First-principles data

A neutral Si vacancy (next to 3 Co, 4 Hf, 1 Si and 1 Zr) in Hf2ZrCo2Si3 [Cmcm] (48-atom cell) was studied in DFT-r2SCAN, where its density of states within about 0.4 eV of the Fermi level equals 0.699 states/eV per atom. Ga6VTi5 [Immm] was studied in r²SCAN+D3(BJ)-ATM, where its density of states within about 0.4 eV of the Fermi level equals 0.596 states/eV per atom. Within DFT-r2SCAN, a C-on-O substitution (site 1 of 2) in Nb2SrKO6 [Cmmm] (1 in 18) is found to have a density of states within about 0.4 eV of the Fermi level of 0.134 states/eV per atom. Bi2LaBa7Se4 [Pm] (close pair) was studied in DFT-r2SCAN, where its density of states within about 0.4 eV of the Fermi level equals 0.675 states/eV per atom and its interaction energy of the pair (negative for attraction) equals -0.164 eV.